Computed values

The band of the Si-O stretch of OH bonded to Si (mixed with the motion of the slab's own bonds; bend of OH bonded to Si; the higher in wavenumber of 2 such; 3 modes per cell) at the reacting site before the step O-SiMe3* + [AlMe2(OiPr)]2 → O-Al2Me3(OiPr)2* + SiMe4 (earlier: SiMe3(NMe2) binds at O-H and loses NMe2 as HNMe2) on (101) surface of α-cristobalite SiO2 with 4.9 Q³ silanols/nm² (cell covering 1.6 square nanometres) was studied in DFT (PBEsol) (remark: such values missed their lab check in r2SCAN+rVV10), where its harmonic wavenumber (intensity-weighted mean) equals 944 cm-1. Within rev-vdW-DF2, the band of the scissor of CH2 bonded to C and Zn (one mode per cell) at the reacting site before the step ZnEt* → Zn* + Et* (earlier: ZnEt2 dissociates at its bond to Et) on bare iridium (111) substrate (cell covering 1.0 square nanometres) (remark: such values missed their lab check in r2SCAN+rVV10) is found to have a harmonic wavenumber of 1396 cm-1. The band of the bend of NH bonded to Al and Hf (mixed with the Hf-N stretch of NH bonded to Al and Hf; the higher in wavenumber of 2 such; one mode per cell) at the reacting site after the step N-H* + HfCl4 → N-HfCl3* + HCl on AlN(10-10), with one NH2 on each top Al and one H on each top N (0.9 nm² cell) was studied in HSE06-D3(BJ) (remark: the product may have lower forms), where its harmonic wavenumber equals 996 cm-1. The band of the bend of OH bonded to Ga (the higher in wavenumber of 2 such; one mode per cell) at the reacting site after the step O-H* + SiMe3(NMe2) → O-SiMe3* + HNMe2 on (OH + H)/GaAs(110) at full coverage (one OH atop each surface Ga, one H atop each surface As) (cell covering 1.4 square nanometres) was studied in DFT (PBEsol) (remark: the product may have lower forms), where its harmonic wavenumber equals 981 cm-1. The band of the Si-O stretch of OH bonded to Si (one mode per cell) at the reacting site after the step O-H* + MoO2Cl2 → O-MoO2Cl* + HCl on 2×1-reconstructed (100) face of silicon with each row consisting of identically oriented OH–Si–Si–H dimers (cell covering 1.2 square nanometres) was studied in r²SCAN+rVV10 (remark: the product may have lower forms), where its harmonic wavenumber equals 795 cm-1 and its harmonic wavenumber with D in place of H equals 796 cm-1. Within DFT (r2SCAN), a Si-for-La substitution paired with the La vacancy (Si_{La}–V_{La}) in hexagonal La2O3 (charge -2, C1 but nearly Cs symmetry, local vibrational mode: the highest of 5, mainly a stretch of O-Si) (remark: its lab check passed, but had no case like this) is found to have a harmonic wavenumber of 874 cm-1, a harmonic wavenumber (³⁰Si in place of ²⁸Si at the defect's Si) of 861 cm-1 and a harmonic wavenumber (¹⁸O in place of ¹⁶O at an O 1.64 Å from the defect's Si) of 861 cm-1. Within DFT (PBEsol), the band of the antisymmetric N-C stretch of CH3 bonded to N (mixed with the rock of CH3 bonded to N; one mode per cell) at the reacting site after the step SiMe3* → SiMe2* + Me* (earlier: SiMe3(NMe2) dissociates at its bond to NMe2) on bare Ru(0001) (1.0 nm² cell) (remark: such values missed their lab check in r2SCAN+rVV10; the product may have lower forms) is found to have a harmonic wavenumber of 1132 cm-1. Within r²SCAN+rVV10, the band of the symmetric N-H stretch of NH2 bonded to Hf (one mode per cell) at the reacting site before the step N-HfCl2(NH2)* + NH3 → N-HfCl(NH2)2* + HCl (earlier: HfCl4 binds at N-H and loses Cl as HCl, then NH3 replaces the grafted group's Cl with NH2, releasing HCl) on β-Si3N4(0001) with 6.0 NH2 and 6.0 NH per nm² (1.5 nm² cell) (remark: such values missed their lab check in r2SCAN+rVV10) is found to have a harmonic wavenumber of 3441 cm-1, an anharmonic wavenumber (Morse estimate) of 3282 cm-1 and a harmonic wavenumber with D in place of H of 2488 cm-1. Within r²SCAN+rVV10, the band of the bend of SiH bonded to two Cl and Ge (the lower in wavenumber of 2 such; one mode per cell) at the reacting site after the step SiH2Cl2(g) → SiHCl2* + H* (at the two atoms of one dimer (bare Ge and bare Ge)) on adsorbate-free Ge(001)-(2x1) (cell covering 2.6 square nanometres) (remark: the product may have lower forms) is found to have a harmonic wavenumber of 735 cm-1 and a harmonic wavenumber with D in place of H of 559 cm-1. Within DFT (PBEsol), the band of the Ga-O stretch of O bonded to three Ga and Zn (mixed with the Zn-O stretch of O bonded to three Ga and Zn; one mode per cell) at the reacting site before the step O-GaMe2* + H2O → O-GaMe(OH)* + CH4 (earlier: GaMe3 binds at O-H and loses Me as CH4) on amorphous InGaZnO4 with a surface OH density of 6.9 nm⁻² (cell covering 1.2 square nanometres) (remark: such values missed their lab check in r2SCAN+rVV10; one small patch, and a learned potential made the glass; noisy force constants; less sure, as it couples to atoms that were held) is found to have a harmonic wavenumber of 489 cm-1. Within r²SCAN+rVV10, a loss peak (mostly the O-H stretch of OH bonded to two Al; the higher in wavenumber of 2 such) in the infrared difference spectrum (after less before, reacting groups only, field normal to the surface, 20 cm-1 line width) of the step O-H* + RuCp2 → O-Ru(C5H5)* + CpH on hydroxylated (0001) surface of α-Al2O3 at a bridging OH coverage of 15.3 nm⁻² (cell covering 1.4 square nanometres) (remark: such values missed their lab check in r2SCAN+rVV10; the product may have lower forms) is found to have a harmonic wavenumber of 3865 cm-1. La on Hf's site next to interstitial H in monoclinic HfO2 (P21/c) (charge -2, C1 symmetry, local vibrational mode: the 3rd highest of 3) was studied in DFT (r2SCAN), where its harmonic wavenumber equals 976 cm-1, its harmonic wavenumber (96-site cell, one k-point) equals 980 cm-1 and its harmonic wavenumber (¹⁸O in place of ¹⁶O at an O 2.30 Å from the defect's H) equals 972 cm-1. A Be-for-Ga substitution paired with a P-for-N substitution (Be_{Ga}–P_{N}) in hexagonal GaN (charge 0, Cs symmetry, local vibrational mode: the 4th highest of 6, in a phonon gap) was studied in DFT (r2SCAN) (remark: its lab check passed, but had no case like this), where its harmonic wavenumber equals 419 cm-1. Within r²SCAN+rVV10, the band of the bend of CH bonded to two C and Rh (mixed with the bend of CH bonded to two C and Ru; the 6th highest in wavenumber of 6 such; 4 modes per cell) at the reacting site after the step RuCp2 → Ru(C5H5)* + C5H5* on bare rhodium (111) substrate (cell covering 1.0 square nanometres) (remark: such values missed their lab check in r2SCAN+rVV10; the product may have lower forms) is found to have a harmonic wavenumber (intensity-weighted mean) of 788 cm-1 and a harmonic wavenumber with D in place of H of 593 cm-1. Within rev-vdW-DF2, the band of the rock of CH3 bonded to N (the 3rd highest in wavenumber of 4 such; one mode per cell) at the reacting site before the step NMe2* + H* → HNMe2 (earlier: HNMe2 dissociates at a bond to H) on bare molybdenum (110) substrate (cell covering 1.1 square nanometres) (remark: such values missed their lab check in r2SCAN+rVV10) is found to have a harmonic wavenumber of 1041 cm-1. A F-for-O substitution paired with a Si-for-Hf substitution (F_{O}–Si_{Hf}) in ordered Hf0.5Zr0.5O2 (Pc, #7) (polar orthorhombic phase, Hf and Zr in alternate (001) planes, charge +1, at a 3-fold site of O, C1 symmetry, local vibrational mode: the 2nd highest of 3, mainly a stretch of O-Si) was studied in HSE06 at r²SCAN's lattice (remark: its lab check passed, but had no case like this), where its harmonic wavenumber equals 936 cm-1.